Calculated properties

substitutional Al on an Hf site near the amorphous HfO2/amorphous InGaZn4O7 interface, 1.0 Å into the amorphous HfO2 from interface 1, at a site bonded to 5 O, Fermi level at the VBM of amorphous InGaZn4O7, against fcc Al and hcp Hf | HISS (remark: one site in one model; not converged with the cell's size; a hybrid's energy for a metal is a doubtful reference; not checked against measurements) | formation energy of the +1 charge state 1.44 eV
Mo2C (space group Pbcn), Pd migration by the vacancy mechanism, on Mo's site, paired with a vacancy of Mo, axes a < c < b | PBEsol on r2SCAN geometries (remark: not checked against measurements; activation energies built on it missed their lab check) | migration barrier Em (∥ [001]) 2.96 eV | upper-bound migration barrier for diffusion in the (010) plane 3.09 eV | upper bound on the migration barrier for three-dimensional diffusion 3.09 eV | peak energy of the highest impurity–vacancy exchange step, measured from the most strongly bound impurity–vacancy pair 1.98 eV
gaseous Zn(OAc), name: (acetato)zinc | G0W0@ωB97X-D3(BJ)//ωB97X-D3(BJ) (remark: not checked against measurements) | EB of occupied level 7 (numbered from the HOMO, degenerate levels grouped) 13.8 eV | EB of occupied level 8 (numbered from the HOMO, degenerate levels grouped) 14.5 eV | EB of occupied level 9 (numbered from the HOMO, degenerate levels grouped) 15.9 eV | EB of occupied level 10 (numbered from the HOMO, degenerate levels grouped) 15.9 eV | EB of occupied level 11 (numbered from the HOMO, degenerate levels grouped) 16.0 eV | EB of occupied level 12 (numbered from the HOMO, degenerate levels grouped) 17.4 eV
bare Al(111), F atom (in F4Mo; bonded to Mo, and to Al of the surface; one of 3 alike) of reacted MoF6 (split into F4Mo (on Al) and 2 × F (on Al)), coverage 0.91 per nm² | r2SCAN ΔSCF on r2SCAN+rVV10 geometries (remark: not checked against measurements; other products may be lower) | F 1s binding energy shift relative to F bonded to Mo in gas-phase MoF6 (work function of the adsorbate-free surface added) -3.95 eV | F 1s BE shift, initial-state part (adsorbate-free surface WF added, reference: F bonded to Mo in gas-phase MoF6) -1.53 eV | electronic relaxation part of the work-function-corrected fluorine 1s XPS shift vs. F attached to Mo in MoF6 vapour (Φ of the adsorbate-free surface added) -2.42 eV
amorphous multicomponent oxide with In, Ga and Zn cations in a mole ratio of 5:1:3, Zn atom (bonded to 5 O; to 4 O without the defect; 2.87 Å from the defect) at an O vacancy with one H 3.8 Å away (charge -1; as H on metal; the missing O was bonded to 1 Ga and 2 Zn; the metals nearest to the vacant site are In at 1.6 Å, In at 1.8 Å, Zn at 1.9 Å, Zn at 3.5 Å and In at 3.6 Å) | r2SCAN (remark: not checked against measurements; a learned potential made the glass; it may ionize in a larger cell; metals trap two of the electrons, and in HSE06 such forms are almost never as stable as charge +1; without the cell's charged background, about 0.2 eV higher per unit of positive charge; with the core hole its sign may differ) | initial-state contribution to the Zn 1s binding energy shift from the average over Zn atoms in the defect-free film -0.43 eV | initial-state contribution to the Zn 1s binding energy shift, referenced to the same atom with no defect present -0.41 eV
Ru solute occupying a host-atom site in the Σ5 (210)/[001] symmetric tilt GB of fcc Cu, 30-site bicrystal (narrowest width 3.6 Å, GBs 12 Å apart) with one Ru per 0.14 nm² of GB, stretched normal to the GB plane at 0 K with the lateral cell vectors frozen | r2SCAN (remark: not checked against measurements) | segregation-induced change in ideal GB tensile strength relative to the clean GB 16.2 %
β-Ga2O3 (space group C2/m), C on O's site next to interstitial H, on the O site with 3 Ga neighbours at a mean 1.91 Å, net spin 0 μB at charge +3 and 1 μB at charge +2, in a metastable form at charge +3 | HISS (remark: it has rearranged away from the named sites; one charge is never the lowest (negative U); such values missed their lab check) | PL band width W(0 K) for electron capture by the +3 state 0.56 eV
surface reaction Al(CH3)2Cl* → Al(CH3)2* + Cl* on NiAl (110), Al/Ni-terminated, carrying 3.0 EtCp per nm² beforehand, in-plane cell area 1.64 nm² | optB88-vdW//rev-vdW-DF2 (remark: the same calculation in rev-vdW-DF2 missed its lab check on clean surfaces' barriers; it may split as it lands; getting through the layer probably has a higher barrier) | activation energy from the adsorbed reactant 1.22 eV
amorphous Ga-Zn oxide (Ga:Zn = 1:2), H atom (neighbours Zn at 1.63 Å (which has 3 O), Zn at 1.90 Å (3 O); nearest O at 2.60 and 2.67 Å) at an O vacancy holding one H (charge -1; as H on metal; the missing O was bonded to 1 Ga and 3 Zn; nearest metals Zn at 1.8 Å, Zn at 1.9 Å, Ga at 2.3 Å, Zn at 2.4 Å and Zn at 3.3 Å) | HSE06 on r2SCAN geometries (remark: such values missed their lab check, which had only other elements; a learned potential made the glass; metals trap two of the electrons, and in HSE06 such forms are almost never as stable as charge +1; includes a lasting rearrangement of the glass) | ²H quadrupole coupling C_Q (eQV_zz/h) 0.063 MHz | asymmetry parameter of the nuclear quadrupole interaction 0.25
reactant complex (RC) for Al(CH3)3 + CH3C(O)OH → Al(CH3C(O)O)(CH3)2 + CH4 (protolysis, gas phase), spin singlet | PW6B95-D3(BJ)//ωB97X-D3(BJ) (remark: not checked against measurements) | ΔH(298 K) relative to separated reactants -87.4 kJ/mol
an α-In2Se3-type monolayer of Ga2SeTe2 (Se-Ga-Te-Ga-Te from the bottom), relaxed from a polar start, fourfold metal below and sixfold above | r2SCAN (remark: not checked against measurements; rough, as the gap is nearly or fully closed; the polar form is unstable; another form is lower than the polar one) | separation of the two outermost atomic planes 6.75 Å | height of the central anion above the average metal height 0.409 Å | out-of-plane 2D polarization (positive upward) -4.95 pC/m | change in electrostatic potential from the vacuum below to the vacuum above -0.559 V
cassiterite (SnO2), Os_{Sn} center, charge +1, spin 3/2, about D2h symmetry, nucleus: Os with 6 O at 1.96 to 1.98 Å, part of the defect and with the most spin | HSE06 (remark: transition-metal guests' couplings missed their lab check; much of the isotropic part may be the PAW potential's error; the PAW potential made test molecules' isotropic parts too large; the orbital term is left out, and may be large; the isotropic part lacks core polarization; in a test radical the isotropic part was over 25% off the all-electron value) | ¹⁸⁹Os isotropic hyperfine coupling constant -298 MHz
Mo (space group Im-3m), substitutional Cu-Cl pair (both on Mo sites), 108-site supercell, 2.40 Å apart on lattice sites 2.73 Å apart, no shared host neighbours | RPBE on rescaled r2SCAN geometries (remark: the same calculation in r2SCAN missed its lab check on indium's pairs in Cu and Ag) | binding energy (positive for attraction) 0.147 eV
hydroxylated bixbyite In2O3(111) with 3.4×10¹⁴ cm⁻² bridging OH groups, reaction O-H* + O-InCl2* → (O)2InCl* + HCl (later ligand exchange; following O-H* + InCl3 → O-InCl2* + HCl; the grafted In is bonded to one O and one OH of the surface), A = 1.78 nm² per surface cell | RPBE//r2SCAN+rVV10 (remark: not checked against measurements) | overall reaction energy, products separated 2.17 eV | reaction energy to separated products at the most favorable site found 1.71 eV | reaction energy to the adsorbed products, before desorption 2.16 eV | energy needed to release the adsorbed product into the gas phase 0.00 eV
Gd in place of Hf paired with a vacancy of O at the 180° domain wall on (100) in polar orthorhombic (Pca21) Hf0.5Zr0.5O2, with the tetragonal pattern reversed and the polar layers in register, cations ordered in planes that alternate along c, charge +1, defect at (0, 0, 0) and (0.25, -0.25, 0.25) of the non-polar parent's cell, 3-fold O site, one defect per 51 Å² of wall, wall moving with oxygen crossing the cation plane | PBEsol on r2SCAN+rVV10 geometries (remark: not checked against measurements) | DW migration barrier, defect-free, same wall area 0.116 eV
tetragonal SrTiO3 (space group I4/mcm), Pd on Ti's site, charge -2, spin 1, about Ci symmetry, nucleus: Ti with 6 O at 1.80 to 2.02 Å, 3.89 Å from the atom with the most spin, mean of 2 alike | DD-PBE0 on HSE06 geometries (remark: hardly checked against measurements for such a metal; much of the isotropic part may be the PAW potential's error; some of the distortion may be the host's own; the orbital term is left out, and may be large) | ⁴⁷Ti isotropic hyperfine coupling constant -3.40 MHz
gaseous VO(OEt)3, name: triethoxooxovanadium | binary-encounter-Bethe (BEB) theory on G0W0 levels//ωB97X-D3(BJ) (remark: not checked against measurements) | total EI cross section (12 eV) 0.527 Å² | total EI cross section (15 eV) 2.85 Å² | total EI cross section (20 eV) 8.66 Å² | total EI cross section (30 eV) 17.5 Å² | total EI cross section (50 eV) 25.4 Å² | total EI cross section (70 eV) 27.7 Å²
adsorbate-free Co(0001) surface, ordered monolayer of the thiol C12H10S (R-SH → RS* + ½ H2, R = biphenyl-4-yl), 3.17 molecules/nm², 1 per cell | rev-vdW-DF2 | average number of bonds to the surface 3 per molecule | average length of the bonds between the molecule's sulfur and surface cobalt 2.29 Å
α-cristobalite SiO2(101) with 4.9 single silanols per nm², band of the In-O stretch of O bonded to Hf and In (one mode per cell) at the reacting site after the step Hf-O-H* + InMe3 → Hf-O-InMe2* + CH4 (earlier: HfCl4 binds at O-H and loses Cl as HCl, then H2O replaces the grafted group's Cl with OH, releasing HCl (three times)), 1.6 nm² cell | PBEsol (remark: not checked against measurements; noisy force constants; the product may have lower forms; less sure, as it couples to atoms that were held) | per-cell infrared absorption intensity for light polarized normal to the surface 160 km/mol
reaction HfCpCl3* + H* → HfCl3* + CpH* on Hf/N-terminated HfN(100) | optB88-vdW//rev-vdW-DF2 (remark: this method puts whole depositions too far uphill) | reaction energy with each species adsorbed separately 1.02 eV
monoclinic HfO2 (space group P21/c), (Sc_{Hf}–Si_{Hf}) defect complex, charge 0, spin 1/2, about C1 symmetry, nucleus: O with 1 Si at 1.83 Å and 2 Hf at 2.11 Å, 2.48 Å from the atom with the most spin | r2SCAN on HSE06 geometries (remark: a lower, rearranged state exists) | ¹⁷O NQCC -2.71 MHz | atomic spin population (Voronoi partitioning) 0.023 electrons
gaseous BMe2(Me-amd), name: (N,N'-dimethylacetamidinato)dimethylborane | ωB97X-D3(BJ) | center–ligand internuclear distance R(B–C) 1.604 Å | center–ligand internuclear distance R(B–N) 1.619 Å | θ(C–B–C) 118 deg | narrowest C–B–N angle 113 deg | largest angle subtended at B by C and N 114 deg | θ(N–B–N) 79 deg
the aqueous cleavage of the Si-O bond of Si(OH)3-OSi(OH)3 (a cluster model of SiO2) by H3PO4, 4 further explicit waters, etchant at 1 mol/L, associative path | ωB97M-V/C-PCM//B3LYP-D4 (remark: this method missed its lab check) | effective activation Gibbs energy at 25 °C (maximum rise above the lowest preceding minimum, reactants included) 76.2 kJ/mol | log₁₀(k_TST/s⁻¹) per bond (25 °C, [etchant] = 1 M) -0.6
otherwise clean GaSb(110), reaction AsHC(CH3)3* → AsH* + H* + CH2C(CH3)2(g) (β-hydride elimination; the group's β H atom goes to a surface Sb atom that is three or more bonds from its site) at two bonded surface atoms (Ga-AsHC(CH3)3 and Sb-H), 1.58 nm² cell | r2SCAN+rVV10 | H-Sb bond length of the newly formed bond in the product 1.70 Å
In-Ga-O in the amorphous phase (In:Ga at. ratio 1:2), Ga atom (bonded to 4 O and 1 H; to 4 O without the defect; 1.78 Å from the defect) at interstitial H (charge -1; as H on metal; nearest metals Ga at 1.6 Å, Ga at 1.8 Å, Ga at 2.9 Å, Ga at 3.1 Å and In at 3.2 Å) | HSE06 on r2SCAN geometries (remark: such values missed their lab check; a learned potential made the glass; usually not the lowest form at this charge; includes a lasting rearrangement of the glass; the sign means little, as η is near 1) | C_Q(⁷¹Ga) 9.8 MHz
Si2H6(ad) → SiH3SiH2(ad) + H(ad) on Ni/Si-terminated NiSi(111) precovered with PF3 at 2.6 × 10¹⁴ cm⁻², in-plane cell area 1.16 nm² | r2SCAN+rVV10//rev-vdW-DF2 (remark: the same calculation in rev-vdW-DF2 missed its lab check on clean surfaces' barriers; the layer rearranges into a higher form than its reference, and a lower one may exist; it binds differently on the clean surface; the clean surface's value is doubtful) | change in transition-state energy from the clean surface, with both energies relative to the gas 0.46 eV
PtCl2(CO)2 + CH3CH2OH → Pt(CH3CH2O)Cl(CO)2 + HCl (gas-phase protonolysis) | transition-state theory with Eckart tunneling on CCSD(T)//ωB97X-D3(BJ) (remark: the same calculation in ωB97M-V missed its lab check on rates; its basis overbinds saddles with such heavy atoms, so the barrier is probably too low) | base-10 logarithm of the limiting high-pressure rate constant k∞ in cm³ molecule⁻¹ s⁻¹ at 100 °C -28.3 | base-10 logarithm of the limiting high-pressure rate constant k∞ in cm³ molecule⁻¹ s⁻¹ at 200 °C -25.5 | base-10 logarithm of the limiting high-pressure rate constant k∞ in cm³ molecule⁻¹ s⁻¹ at 300 °C -23.7 | base-10 logarithm of the limiting high-pressure rate constant k∞ in cm³ molecule⁻¹ s⁻¹ at 400 °C -22.4
single sulfur adatom on a bare InP(110) surface | PBEsol (remark: not checked against measurements; probably depends on the cell's size) | adsorption energy relative to the free atom (negative = bound) -3.507 eV
bare Pt(111), C atom (in C2H5Zn; bonded to 3 H and C) of the adsorbed product of the step ZnEt2 → ZnEt* + Et*, coverage 0.94 per nm² | r2SCAN+rVV10 (remark: the program warned about the relaxation's electronic state; the product may have lower forms) | minimum C–H bond length 1.09 Å | d_max(C–H) 1.10 Å | C–C bond length 1.52 Å | height above the topmost non-hydrogen atom of the adsorbate-free surface 3.9 Å
second transition state in the aqueous cleavage of the Ge-O bond of GeH(SiH3)2-OH (a cluster model of SiGe) by OH⁻, 3 further explicit waters, etchant at 1 mol/L, associative path; at this point: Ge-O breaks and H transfer | ωB97M-V/SMD//B3LYP-D4 | Wiberg index of the scissile Ge–O bond to the leaving group 0.18 | intrinsic atomic orbital (IAO) charge on the Ge center 0.48 e | IAO partial charge of the leaving oxygen atom -0.88 e
hexagonal La2O3 (space group P-3m1), Hf on La's site next to Hf on La's site, charge +1, spin 1/2, about C1 symmetry, nucleus: La with 7 O at 2.40 to 2.85 Å, 5.08 Å from the atom with the most spin | HSE06 (remark: this charge is never the stable one; the isotropic part lacks core polarization) | ¹³⁹La isotropic hyperfine coupling constant -11.9 MHz | ¹³⁹La dipolar hyperfine term A_dip (A∥ = A_iso + 2A_dip) 3.01 MHz
amorphous ZrO2 on an amorphous SiO2 substrate, Si atom (bonded to 3 O at 1.61 to 1.65 Å and 1 Si at 2.58 Å; 1.4 Å from the defect's centre; 3.4 Å into the amorphous SiO2 from the interface) at an O vacancy (charge 0; 3.1 Å into the amorphous SiO2 from the interface) in a stack | HSE06 (remark: one small model of the interface) | ground-state IAO charge of Si 1.46 e